First-principles data

With r2SCAN ΔSCF on HSE06 geometries, we obtain for an Al atom (bonded to 2 O at 1.77 to 1.78 Å and 1 C at 1.97 Å; 1.9 Å from the defect's centre; 1.1 Å into the amorphous Al2O3 from the interface at the C face (000-1) of 4H-SiC) at an O vacancy (charge 0; 1.8 Å into the amorphous Al2O3 from the interface at the C face (000-1) of 4H-SiC) in a stack of 4H-SiC(0001) with an overlayer of Al2O3 (remark: atoms' shifts narrowly missed their lab check; one small model of the interface; the frozen core made Al's shifts 12% off in test molecules) a core-level Al 2p binding-energy shift (relative to the mean line inside the amorphous Al2O3 without the defect) of -0.95 eV. With optB86b-vdW on r2SCAN geometries, we obtain for Sc on Si's site in NiSi (Pnma) (remark: not checked against measurements) a solution energy (against bulk Sc and bulk Si) of 0.05 eV. Calculations on Ga-O bond breaking by F⁻(aq) in Ga2O3 modeled as a Ga(OH)2(H2O)-OGa(OH)2(H2O) cluster (3 further explicit waters, etchant at 1 mol/L, a path on which the metal first binds the new group) with PBE0-D3(BJ)/SMD//B3LYP-D4 (remark: this method missed its lab check; the change with temperature is unreliable; the metal has fewer neighbors than in many solids, so may react far more easily than its film; the metal may hold too few waters; ωB97M-V's barriers on metals are below measured ones; forms with a further bridge, which can be much lower, were left out) yield a log10 of the Eyring rate per bond in s⁻¹ (80 °C, 1 mol/L of etchant) of 6.8. With HSE06, we obtain for an O atom (bonded to 3 Zr at 2.07 to 2.15 Å; 2.0 Å from the defect's centre; 3.9 Å into the amorphous ZrO2 from the interface) at an O vacancy (charge +2; 5.7 Å into the amorphous ZrO2 from the interface) in a stack of ZrO2 on Al2O3 (both amorphous) (remark: one small model of the interface; includes a wider rearrangement of the stack) an intrinsic-atomic-orbital (IAO) charge of O (ground state) of -0.79 e. Calculations on Ru(cyclo[CH2CHCHCHCHCH])* → Ru* + cyclo[CH2CHCHCHCHCH]* on Ru(10-15) with 11.8 O/nm² preadsorbed (1.35 nm² cell) with rev-vdW-DF2 (remark: this method puts whole depositions too far uphill; the layer rearranges into a higher form than its reference, and a lower one may exist; an adsorbed state may be short-lived; the search may have missed a lower arrangement of the layer) yield a reaction energy (each species adsorbed separately) of 0.18 eV. With rev-vdW-DF2, we obtain for Ge_1 on monolayer MoTe2 (remark: the same calculation in r2SCAN+rVV10 missed its lab check on barriers; functionals disagree on its spin) a hopping diffusion barrier in the easiest direction of 0.090 eV. With harmonic transition-state theory on optB88-vdW//rev-vdW-DF2, we obtain for the reaction Ni(acac)2* → Ni(CH3C(O)CHC(CH2)O)(acac)* + H* on Al-terminated NiAl(100) (acac: acetylacetonate) (remark: the same calculation in rev-vdW-DF2 missed its lab check on barriers) a log10 of the forward rate constant in s⁻¹ (200 °C) of 5.7, a log10 of the forward rate constant in s⁻¹ (300 °C) of 6.9, a log10 of the forward rate constant in s⁻¹ (400 °C) of 7.7, a log10 of the backward rate constant in s⁻¹ (300 °C, per site at unit coverages) of 0.8 and a log10 of the reaction probability per collision from the gas (300 °C) of 0.0. With harmonic transition-state theory on optB88-vdW//rev-vdW-DF2, we obtain for Rh(acac)3* + O* → Rh(CH3C(O)CHC(CH2)O)(acac)2* + OH* on Rh(100) (acac: acetylacetonate) (remark: the same calculation in rev-vdW-DF2 missed its lab check on barriers) a log10 of the forward rate constant in s⁻¹ (200 °C, per site at unit coverages) of 3.9, a log10 of the forward rate constant in s⁻¹ (300 °C, per site at unit coverages) of 5.4, a log10 of the forward rate constant in s⁻¹ (400 °C, per site at unit coverages) of 6.4 and a log10 of the backward rate constant in s⁻¹ (300 °C, per site at unit coverages) of -9.7. With r2SCAN ΔSCF, we obtain for a nearest-neighbor H_i–Cl_Se pair in zinc-blende ZnSe (F-43m, #216) (charge 0, atom: Cl with 4 Zn at 2.37 to 2.94 Å, part of the defect) (remark: such values missed their lab check, which had only other elements) a core-level Cl 2p binding-energy shift (relative to Cl on Se's site at charge +1) of -0.97 eV, an initial-state part of the Cl 2p shift (relative to Cl on Se's site at charge +1) of -1.12 eV and a final-state (screening) part of the Cl 2p shift (relative to Cl on Se's site at charge +1) of 0.15 eV. With LDA, we obtain for ZnO with 8.33% of anion sites occupied by Se, in the layered hexagonal form held flat (stress-free, Zn48O44Se4 cell) (remark: not checked against measurements) an energy relative to the wurtzite phase of 183.8 meV per formula unit. With r2SCAN, we obtain for Hf on Y's site next to Si on Y's site in cubic Y2O3 (Ia-3) (charge -2, on the Y site with 6 O at 2.25 to 2.33 Å and the Y site with 6 O at 2.28 Å) a Bader charge of Y (one atom 3.3 Å from the defect's centre) of 2.15 e, a Bader charge of O (one atom 3.3 Å from the defect's centre) of -1.45 e, a Bader charge of O (one atom 3.4 Å from the defect's centre) of -1.42 e, a Bader charge of Y (one atom 3.8 Å from the defect's centre) of 2.07 e, a Bader charge of Y (one atom 4.1 Å from the defect's centre) of 2.19 e and a Bader charge of O (one atom 4.4 Å from the defect's centre) of -1.45 e. With RPBE//rev-vdW-DF2, we obtain for the reaction SiCl* + H* → HCl* + Si* on Si-terminated tetragonal WSi2(112) precovered with 14.5 O per nm² (1.24 nm² cell) (remark: the surface itself rearranges; the layer rearranges into a higher form than its reference, and a lower one may exist; the layer rearranges into a lower form than its reference; the layer has a lower arrangement that the search missed; the barrier may be too high, as the path starts above the reactants' lowest state; may include a further rebuilding of the surface) an activation barrier from the separately adsorbed reactants of 2.57 eV. With optB86b-vdW, we obtain for 2L GaTe with GaSe-type layers in antiparallel orientation and AbbA CbbC registry (sites lettered from the bottom, anions in capitals) (remark: not checked against measurements) an interlayer shear mode of rigid layers of 13.6 cm-1 and an interlayer breathing mode of rigid layers of 20.3 cm-1. With ωB97M-V/C-PCM//B3LYP-D4, we obtain for aqueous W-O scission with HBr as the etching species (WO2(OH)-OWO2OH cluster for WO3) (3 further explicit waters, etchant at 1 mol/L, its parts already together, a path on which the metal first binds the new group) (remark: this method missed its lab check; includes the metal's uptake of water; the metal may hold too few waters; forms with a further bridge, which can be much lower, were left out) a Gibbs energy of the reactant complex relative to the separated reactants (25 °C) of -27.7 kJ/mol, a Gibbs energy of the first transition state relative to the separated reactants (W-Br forms, 25 °C) of -54.0 kJ/mol, a Gibbs energy of the first intermediate relative to the separated reactants (with the bond whole and a new group other than water on the metal, 25 °C) of -79.3 kJ/mol, a Gibbs energy of the second transition state relative to the separated reactants (2 H transfers, 25 °C) of -14.5 kJ/mol, a Gibbs energy of the second intermediate relative to the separated reactants (with the bond whole and a new group other than water on the metal, 25 °C) of -61.0 kJ/mol and a Gibbs energy of the third transition state relative to the separated reactants (W-O breaks, 25 °C) of -19.7 kJ/mol. Calculations on Si_N in wurtzite gallium mononitride (P63mc, #186) (neutral, 1 unpaired electron, 1e20 defects/cm³) with PBEsol (partly with r2SCAN force constants) + T-matrix and Boltzmann transport (remark: the same calculation in r2SCAN missed its lab check; leaves out scattering by the defect's spin or reorientation; the change in the bonds probably reaches beyond the atoms calculated; from a small supercell, whose images affect the defect strongly) yield a mean phonon-defect scattering rate (1 THz) of 0.85 ns⁻¹, a mean phonon-defect scattering rate (1.5 THz) of 5.3 ns⁻¹, a mean phonon-defect scattering rate (2 THz) of 23 ns⁻¹, a mean phonon-defect scattering rate (3 THz) of 150 ns⁻¹, a mean phonon-defect scattering rate (4 THz) of 140 ns⁻¹ and a mean phonon-defect scattering rate (6 THz) of 81 ns⁻¹. With r2SCAN-D4/SMD//B3LYP-D4, we obtain for Si–Ge bond cleavage in Si(OH)F2-GeH3 (a cluster model of SiGe) by HF2⁻ in aqueous solution (3 further explicit waters, etchant at 1 mol/L, associative path) (remark: this method missed its lab check) a Gibbs energy of the first transition state relative to the separated reactants (Si-F forms, 25 °C) of 11.5 kJ/mol, a Gibbs energy of the first intermediate relative to the separated reactants (adduct, 25 °C) of -8.8 kJ/mol, a Gibbs energy of the second transition state relative to the separated reactants (Si-F forms and 4 H transfers, 25 °C) of 25.9 kJ/mol, a Gibbs energy of the second intermediate relative to the separated reactants (adduct, 25 °C) of -20.1 kJ/mol, a Gibbs energy of the third transition state relative to the separated reactants (Si-Ge breaks, 25 °C) of 17.3 kJ/mol and a Gibbs energy of the third intermediate relative to the separated reactants (with the bond broken and a new group on the center, 25 °C) of -5.3 kJ/mol.